DFT results

[HSE06 hybrid DFT] F-for-O substitution in the amorphous ZrO2 layer of an Pt(111)-electrode stack, 2.4 Å from the electrode's outer plane at interface 1, at a site bonded to 1 Pt + 3 Zr, 9.9×10¹³ per cm² (remark: one site in one model; includes a wider rearrangement of the stack; another form of the defect shifts it differently; run without spin; only its sign was checked against measurements): change in n-type Schottky barrier height, ΔSBH_n (positive with rising EWF) = -0.03 eV
[PBE0-D3(BJ)//ωB97X-D3(BJ)] reaction TiHCl3(g) + e⁻ → TiCl3⁻(g) + H(g) (remark: not checked against measurements): 0 K thermochemical limit for the reaction = -0.04 eV